Calculated properties

Compound; Space group; System; Theory; Result; experimental value
Ga2AsSb; P-4m2; +1.5% biaxial strain in the (001) plane; B1WC; theoretical smallest direct gap 0.587 eV; unstrained GaAs0.5Sb0.5 (alloy, F-43m): band gap = 0.81 eV
SiSn; P6_3mc; -0.5% biaxial strain in the (0001) plane; DSH; theoretical smallest direct gap 0.992 eV; -
Mg5OTe4; I-4m2; -; HSE06; theoretical smallest direct gap 3.112 eV; -
Mg2SeTe; R3m; -1.2% biaxial strain in the (0001) plane; GLLB-SC; theoretical smallest direct gap 3.569 eV; -
Al4P4SZn; R3m; on the lattice of ZnGa4P4S; GW (G0W0@r2SCAN); theoretical smallest direct gap 3.463 eV; -
tetragonal perovskite O3PbTi; -; +1% uniaxial strain along [100]; DD-r2SCANH; theoretical smallest direct gap 4.369 eV; -
N2SiZn; R3m; +2.25% shear strain between [1-100] and [0001]; HSE06; theoretical smallest direct gap 2.022 eV; -
CaCdCl2H2O2; P3m1; -; HSE06; theoretical smallest direct gap 4.796 eV; -
IORb3; Pm-3m; -; r2SCAN; theoretical smallest direct gap 0.991 eV; -
Al2N3Sc; I-4m2; -2.25% uniaxial strain along [100]; RS-DDH; theoretical smallest direct gap 3.787 eV; -
Br2CdCl2K2; C2/m; -2.25% biaxial strain in the (001) plane, other dimensions held; PBEsol; theoretical smallest direct gap 3.584 eV; -
In3SbTe4Zn; P1; -; HSEsol; theoretical smallest direct gap 1.373 eV; -
GaInP2; R3m; -; HISS; theoretical smallest direct gap 2.106 eV; Ga0.5In0.5P (alloy, F-43m): band gap = 1.9 eV (298 K, direct, random alloy (disordered Ga/In))
O2Sr; Cmcm; -; r2SCAN0; theoretical smallest direct gap 5.831 eV; -
Ge3Si6Sn; R3m; -1.2% biaxial strain in the (0001) plane; r2SCAN0; "theoretical smallest direct gap 1.806 eV; energy relative to the unstrained cell 4.207 meV/atom; mean in-plane stress, positive in tension -2.620 GPa"; -
CdHgSe2; R3m; on the lattice of HgZnSe2; r2SCAN; theoretical smallest direct gap 0.163 eV; -